Simulation summary

Calculations on the N-B pair (Nᵢ–B(Ga)) in wurtzite GaN (charge 0, Cs symmetry, local vibrational mode: the 3rd highest of 10) with r2SCAN meta-GGA yield a share of the mode's kinetic energy (on an N 1.66 Å from the defect's B) of 0.28, a share of the mode's kinetic energy (on the defect's B) of 0.24, a share of the mode's kinetic energy (on the defect's N) of 0.16, a share of the mode's kinetic energy (on an N 1.36 Å from the defect's N) of 0.08, a share of the mode's kinetic energy (on an N 1.64 Å from the defect's B, the higher in share of 2 such) of 0.07 and a share of the mode's kinetic energy (on an N 1.64 Å from the defect's B, the lower in share of 2 such) of 0.07.
With RPBE-D3(0) on r²SCAN+rVV10 geometries, we obtain for one Si atom on free-standing graphene with a single C vacancy whose 3 rim atoms are replaced by N (remark: r2SCAN+rVV10 missed the one such barrier measured; only between two bound sites, not for getting free; leaving the opening costs more; partly strain, at r2SCAN+rVV10's lattice constant) a barrier to pass through the sheet from where it lands of 3.77 eV.
Calculations on F on O's site in amorphous InGaZnO4 (cooled at 3 K/ps) with r2SCAN meta-GGA (remark: a learned potential made the glass; not checked against measurements; a lower hop is often missed; one hop doesn't show how mobile it is) yield a standard deviation over sites of the lowest single-hop barrier (charge +1, F moves to another place) of 0.71 eV.
Calculations on CH3C(CH2)CH3 adsorbed on Al-terminated Ni2Al3(10-11) with r²SCAN+rVV10//rev-vdW-DF2 (remark: the same calculation in rev-vdW-DF2 missed its lab check) yield an adsorption energy (negative if bound) of -1.55 eV and a formation energy (against CH4(g) and H2(g)) of 2.15 eV.
Calculations on a 3-atom In nanocluster on Mo(110) with O occupying threefold hollows in a (2×1) superstructure at 50% of a monolayer (lowest-energy geometry found, no chemical reaction with the support) with DFT (PBEsol) (remark: the same calculation in r2SCAN+rVV10 missed its lab check) yield a binding energy per atom against isolated adatoms (positive if bound) of 0.10 eV, an energy to detach one atom as an isolated adatom of 0.14 eV and a binding energy per atom against free atoms (positive if bound) of 2.83 eV.
With PBEsol on r²SCAN+rVV10 geometries, we obtain for an MFM capacitor at V = 0 (film: Pca21 Hf₀.₅Zr₀.₅O₂ (001), both electrodes: ZrB₂ (0001) with Zr termination) (8 cation layers thick, ordered alloy, AlB₂-type ZrB₂ strained to match the film, abrupt interfaces, single domain, polarization relative to cubic fluorite) (remark: not checked against measurements; the film became distorted at an interface) an out-of-plane electric field in the film (negative if it opposes the polarization) of -3.6 MV/cm.
With r²SCAN+rVV10 on rev-vdW-DF2 geometries, we obtain for an ordered monolayer of the phosphonic acid C12H11O3P (R-PO(OH)2 → RPO3H* + ½ H2, R = biphenyl-4-yl) on (111) face of bare iridium (molecular coverage 5.24 nm⁻², 2 per periodic cell) (remark: this kind of calculation missed its lab check; such changes were mostly too negative) a change in work function on coating of -3.29 eV.
With rev-vdW-DF2, we obtain for the reaction TiI4(g) + 2 SiH3N(CH3)2(g) → TiSi(s) + SiI4(g) + 2 HN(CH3)2(g) + 2 H2(g) (remark: this method missed its lab check, putting depositions too far uphill) an electronic reaction energy of 0.61 eV, a reaction free energy with each gas at 1 bar (200 °C) of -0.26 eV, a reaction free energy with each gas at 1 bar (300 °C) of -0.45 eV and a reaction free energy with each gas at 1 bar (400 °C) of -0.64 eV.
Calculations on the reaction SiH2Cl* → SiH2* + Cl* (decomposition of an adsorbed fragment; the group's Cl moves to a surface Si atom that is three or more bonds from its site, and its Si atom bonds to a surface Si atom that is two bonds from its site) at the two atoms of one dimer (Si-SiH2Cl and Si-Cl) on otherwise uncovered Si₀.₅Ge₀.₅(001)-2×1, commensurate with the silicon lattice at −2.0% strain (surface supercell of 2.36 nm²) with r²SCAN+rVV10 (remark: a state with two lone dangling bonds may have a lower, spin-polarized form; one random arrangement of the alloy; the reference surface relaxed to a lower form) yield a length of the new Cl-Si bond in the product of 2.08 Å and a length of the new Si-Si bond in the product of 2.39 Å.
With r2SCAN meta-GGA, we obtain for C on O's site next to Ge on Al's site in α-Al2O3 (R-3c) (charge +1, C1 symmetry, atom: the defect's C, with 1 Ge and 3 Al as neighbours) a single-atom (Einstein) wavenumber (stiffest axis, with all other atoms held) of 869 cm-1, a single-atom (Einstein) wavenumber (middle axis, with all other atoms held) of 577 cm-1 and a single-atom (Einstein) wavenumber (softest axis, with all other atoms held) of 414 cm-1.
With r²SCAN+rVV10, we obtain for a gain peak (mostly the bend of NH bonded to two Si) in the infrared difference spectrum (after less before, reacting groups only, field normal to the surface, 20 cm-1 line width) of the step N-H* + Hf(NMe2)4 → N-Hf(NMe2)3* + HNMe2 on amorphous Si₃N₄ at surface coverages of 4.3 nm⁻² for NH₂ and 4.3 nm⁻² for NH (simulation cell of 1.2 nm²) (remark: such values missed their lab check in r2SCAN+rVV10; one small patch, and a learned potential made the glass; the product may have lower forms) a harmonic wavenumber of 1097 cm-1.
With r²SCAN ΔSCF on HSE06 geometries, we obtain for a Si atom (bonded to 1 H at 1.48 Å, 2 Si at 2.32 to 2.33 Å and 1 Ge at 2.38 Å; bonded to the added H; 1.6 Å into the Si0.75Ge0.25 from the Si0.75Ge0.25/SiO2 interface at the channel's upper face) at a Si vacancy with added 3 H (charge 0; spin moment 1 μB; 2.9 Å into the Si0.75Ge0.25 from the Si0.75Ge0.25/SiO2 interface at the channel's upper face) in a stack of HfO₂/SiO₂/strained-Si₀.₇₅Ge₀.₂₅(001) stack (Si in-plane lattice parameter) (remark: atoms' shifts narrowly missed their lab check; one small model of the interface; the alloy is an ordered stand-in; the mean of any spin-split line; the frozen core made Si's shifts 12% too large in test molecules) a core-level Si 2p binding-energy shift (relative to the same atom without the defect) of 0.00 eV.
Calculations on the gas-phase ligand exchange PtH(MeCp)(CH3)2 + AlH3 → PtH2(MeCp)(CH3) + AlH2(CH3) with ωB97X-D3(BJ) yield a transition-state entropy at 298 K and 1 bar (relative to the separated reactants, singlet path, step 1 of 2) of -162.8 J/(mol K) and a zero-point contribution to the transition-state enthalpy (relative to the separated reactants, singlet path, step 1 of 2) of 7.8 kJ/mol.
Calculations on Mn on Zn's site in Zn4SeS3 (P-43m) (an ordered alloy, with the pure elements as reservoirs) with rev-vdW-DF2 with HSE06 band edges (remark: not checked against measurements) yield a formation energy with Fermi level in mid gap of 0.52 eV and a most stable charge with Fermi level in mid gap of 0.00 e.
With DD-r²SCAN, we obtain for the N-Li pair (NO–LiMg) in rock-salt MgO (most favourable atomic arrangement for each defect charge) (remark: the supercell may bias an open shell's anisotropy; not checked against measurements) a slope of the formation energy with tensile biaxial strain in the (001) plane (charge +3, Fermi level at the valence band top, minimum over orientations) of -245 meV/%, a slope of the formation energy with tensile biaxial strain in the (001) plane (charge +3, Fermi level at the valence band top, maximum over orientations) of -220 meV/%, a slope of the formation energy with tensile strain under uniaxial stress along [110] (charge +3, Fermi level at the valence band top, minimum over orientations) of -188 meV/% and a slope of the formation energy with tensile strain under uniaxial stress along [110] (charge +3, Fermi level at the valence band top, maximum over orientations) of -42 meV/%.
With HSE06 on r²SCAN+rVV10 geometries, we obtain for hafnium-doped wurtzite AlN (6.25% of the cation sites) with 2.08% compensating cation vacancies ((0001) film under -1% biaxial strain, one quasirandom Al₄₄Hf₃N₄₈ supercell, lowest of the unconstrained polarization-reversal paths found, 48 f.u. reversed) a calculated band gap (at the transition state) of 3.84 eV.
With r²SCAN+rVV10 on rescaled rev-vdW-DF2 geometries, we obtain for Ti in place of one Ru atom 2.3 Å below the Ru(10-11) surface (remark: the same calculation in rev-vdW-DF2 missed its lab check on pure metals) a substitution energy (Ti taken from solid Ti, Ru returned to solid Ru) of -1.45 eV and a segregation energy (from the like site 4.4 Å deep, negative if this site is favored) of -0.29 eV.
Calculations on near-interface N_O in an a-Al₂O₃/a-InGaZnO₄ stack (at a depth of 6.6 Å in amorphous InGaZnO₄ from interface 2) with HSE06 hybrid DFT (remark: one site in one model; a metastable level; includes a wider rearrangement of the stack; this method missed its lab check) yield a transition level above valence band of amorphous InGaZnO4 (0/-1) of 1.01 eV.
With transition-state theory on HSE06-D3(BJ)//r²SCAN+rVV10, we obtain for the reaction SiCl2* → SiCl* + Cl* (decomposition of an adsorbed fragment; the group's Cl moves to a surface Ge atom that is two bonds from its site) bridging the two atoms of one dimer (Ge and Ge) on (001)-(2×1) surface of Ge, clean away from the reaction site (surface supercell of 2.56 nm²) (remark: r2SCAN+rVV10 missed its lab check on barriers) a log10 of the rate constant of crossing the barrier in s⁻¹ (300 °C) of 4.6, a log10 of the rate constant of crossing the barrier in s⁻¹ (400 °C) of 5.8 and a log10 of the rate constant of crossing the barrier in s⁻¹ (500 °C) of 6.7.
With ωB97M-V/SMD//B3LYP-D4, we obtain for the splitting of Sn(OH)-OSnOH (SnO model cluster) at the Sn–O bond by H₂O₂ (its O–O bond remaining unbroken) under aqueous conditions (pathway with the entering group first bound to the metal, at 1 M etchant with 3 more explicit waters) (remark: this method missed its lab check; includes the metal's uptake of water; the metal may hold too few waters; forms with a further bridge, which can be much lower, were left out) an electronic energy of the reactant complex relative to the separated reactants of -143.1 kJ/mol, an electronic energy of the first transition state relative to the separated reactants (Sn-O forms, Sn-O breaks and H transfer) of -103.9 kJ/mol, an electronic energy of the first intermediate relative to the separated reactants (with the bond whole and a new group other than water on the metal) of -143.7 kJ/mol, an electronic energy of the second transition state relative to the separated reactants (Sn-O forms and H transfer) of -116.4 kJ/mol, an electronic energy of the second intermediate relative to the separated reactants (with the bond whole and a new group other than water on the metal) of -130.2 kJ/mol and an electronic energy of the third transition state relative to the separated reactants (Sn-O breaks and H transfer) of -103.2 kJ/mol.
With r²SCAN ΔSCF, we obtain for an O atom (neighbours Ga at 1.90 Å (which has 4 O), Zn at 2.03 Å (4 O), Zn at 2.14 Å (4 O), In at 2.17 Å (4 O)) in In-Ga-Zn oxide (amorphous, 1:1:4 metal atomic ratio) (melt-quench model no. 6, without defects) (remark: not checked against measurements; a learned potential made the glass) a core-level O 1s binding-energy shift (relative to its element's mean in the defect-free film) of 0.33 eV.
Calculations on a Zn atom (bonded to 5 O; 2.81 Å from the defect) at interstitial H (charge -1; as a hydroxyl; nearest metals Ga at 2.3 Å, Ga at 2.3 Å, Zn at 2.8 Å, Zn at 3.0 Å and In at 3.0 Å) in In-Ga-Zn oxide (amorphous, 1:2:1 metal atomic ratio) with r2SCAN meta-GGA (remark: not checked against measurements; a learned potential made the glass; metals trap two of the electrons, and in HSE06 such forms are almost never as stable as charge +1; includes a lasting rearrangement of the glass; without the cell's charged background, about 0.2 eV higher per unit of positive charge; with the core hole its sign may differ) yield an initial-state Zn 1s binding-energy shift (relative to its element's mean in the defect-free film) of 0.14 eV and an initial-state Zn 1s binding-energy shift (relative to the same atom without the defect) of 0.27 eV.
Calculations on the reaction LaCl3(NH3)2* + 3 H* (on O) → La vacancy holding 3 H + LaCl3(NH3)2(g) at a top La atom (originally bonded to 6 O) on bare (0001) surface of hexagonal La₂O₃ (cell area 1.20 nm²) with ωB97M-V//r²SCAN+rVV10 (remark: not checked against measurements; a state may be metastable) yield a desorption energy of the etch product of 4.26 eV.
Calculations on the recoil ejection of O from the surface of fluorinated bixbyite Y2O3(111), with 3.1 bridging F per nm² (kick along the outward normal to the O atom, which has 4 O-Y bonds to the surface and lies 1.78 Å below the highest atom, 1.94 nm² cell at 0 K, one trajectory after a recoil of 12.23 eV) with r²SCAN molecular dynamics yield a rise of the O (at 4.48 fs) of 0.54 Å, a rise of the O (at 9.16 fs) of 1.08 Å, a rise of the O (at 13.35 fs) of 1.52 Å, a rise of the O (at 19 fs) of 2.05 Å, a rise of the O (at 25.59 fs) of 2.58 Å and a rise of the O (at 31.81 fs) of 3.01 Å.